{"formula": "the reaction CHCHCHCHCH* → CHCHCH* + C2H2* on CoSi2(110)", "xc": "non-spin-polarized r²SCAN+rVV10//rev-vdW-DF2 in VASP", "remark": "the same calculation in rev-vdW-DF2 missed its lab check; these minima needn't be the lowest", "forward reaction barrier relative to the local minimum directly before the TS [eV]": 0.607, "Ea,rev from the local minimum directly following the TS [eV]": 1.090}